Calculated properties

monoclinic Al2GePt8 (space group #12) / r2SCAN / D(EF) 0.38 per eV per atom
LaCu4Ga (space group Cmmm) / r2SCAN / elastic modulus c11 153 GPa / elastic modulus c12 73.6 GPa / elastic modulus c13 86.3 GPa / elastic modulus c22 158 GPa / elastic modulus c23 79.8 GPa / elastic modulus c33 165 GPa
trigonal CaF6InV (space group #149) / HSE06 / calculated bandgap 3.24 eV
Pb4Y3BiO14 (space group R-3m) / r2SCAN / valence-band hole effective mass within the ab plane 3.8 m₀ / hole effective mass along the c axis 0.81 m₀
hexagonal Ba2Ga3Rh (space group #194) / r2SCAN / dip position in the reflection spectrum 510 nm / R_min at the reflectivity dip 41 %
hexagonal B4CaW (space group #191) / r2SCAN / volume-normalised absorption cross-section of a small spherical particle in water over 400–700 nm 16 μm²/μm³ / volume-normalised absorption cross-section of a small spherical particle in water over 700–1350 nm 6.1 μm²/μm³
rhombohedral GaMg2O6Sb (space group #146) / r2SCAN / in-plane (ab) electron effective mass 0.38 m₀ / electron mass parallel to the c-axis 0.34 m₀
tetragonal GaPt9V2 (space group #123) / r2SCAN / net magnetic moment μ 0.00 Bohr magnetons per atom
Sc3Zr3CuTe2 (space group P-62m) / r2SCAN / formation energy per atom -0.63 eV atom⁻¹
tetragonal Mg4Sc5Y (space group #123) / r2SCAN / theoretical density 2.78 g/cm³
trigonal F9MgNi2Tl3 (space group #164) / r2SCAN+U / splitting between the top valence band and the next same-spin band 0.06 eV
orthorhombic IrLa3S2 (space group #71) / r2SCAN+rVV10 / shear modulus G 33.5 GPa / E 87.8 GPa / transverse contraction ratio 0.31 / theoretical density 7.13 g/cm³ / bulk modulus of elasticity 78.0 GPa / AU 0.16